First-principles data

| formula | symmetry | system | theory | result |
|---|---|---|---|---|
| Mo$_{4}$IrRhCo$_{2}$ intermetallic | No. 123 | - | HSE | stiffness matrix element C33 535.5 GPa; stiffness matrix element C44 181.7 GPa; Poisson's ratio (Hill) 0.282; polycrystalline longitudinal elastic wave velocity v$_{l}$ 6.458 km/s; polycrystalline shear wave velocity 3.560 km/s; Debye temperature from elastic wave velocities 496.3 K |
| calcium zinc oxysulfide | No. 186 | - | PBEsol+D3(BJ) | stiffness matrix element C33 112.1 GPa; stiffness matrix element C44 43.51 GPa; Poisson's ratio (Hill) 0.302; polycrystalline longitudinal elastic wave velocity v$_{l}$ 6.064 km/s; polycrystalline shear wave velocity 3.228 km/s; Debye temperature from elastic wave velocities 421.7 K |
| Sc9Al3SO2 | P-3m1 | - | GGA-PBEsol | stiffness matrix element C33 170.2 GPa; stiffness matrix element C44 70.16 GPa; Poisson's ratio (Hill) 0.243; polycrystalline longitudinal elastic wave velocity v$_{l}$ 7.311 km/s; polycrystalline shear wave velocity 4.258 km/s; Debye temperature from elastic wave velocities 538.9 K |
| ZrS2 | P63mc | - | rVV10 | stiffness matrix element C33 39.89 GPa; stiffness matrix element C44 6.18 GPa; Poisson's ratio (Hill) 0.271 |
| Ta$_{3}$MnFe$_{2}$ intermetallic | No. 123 | - | GGA-PBEsol | stiffness matrix element C33 364.1 GPa; stiffness matrix element C44 78.09 GPa; Poisson's ratio (Hill) 0.341; polycrystalline longitudinal elastic wave velocity v$_{l}$ 5.081 km/s; polycrystalline shear wave velocity 2.493 km/s; Debye temperature from elastic wave velocities 346.3 K |
| Rb$_{2}$SBr$_{4}$ | No. 139 | - | HSE | stiffness matrix element C33 17.19 GPa; stiffness matrix element C44 4.93 GPa; Poisson's ratio (Hill) 0.261; polycrystalline longitudinal elastic wave velocity v$_{l}$ 2.245 km/s; polycrystalline shear wave velocity 1.276 km/s; Debye temperature from elastic wave velocities 124.5 K |
| V4Fe2NiPtSn4 | I-4 | on the lattice of Nb4Fe2NiPtSn4 | GGA-PBEsol | stiffness matrix element C33 188.5 GPa; stiffness matrix element C44 29.47 GPa; Poisson's ratio (Hill) 0.372; polycrystalline longitudinal elastic wave velocity v$_{l}$ 4.330 km/s; polycrystalline shear wave velocity 1.952 km/s; Debye temperature from elastic wave velocities 250.3 K |
| TlMgBiI$_{6}$ (thallium magnesium bismuth iodide) | No. 149 | - | r²SCAN | stiffness matrix element C33 14.67 GPa; stiffness matrix element C44 6.52 GPa; Poisson's ratio (Hill) 0.323; polycrystalline longitudinal elastic wave velocity v$_{l}$ 2.103 km/s; polycrystalline shear wave velocity 1.074 km/s; Debye temperature from elastic wave velocities 101.6 K |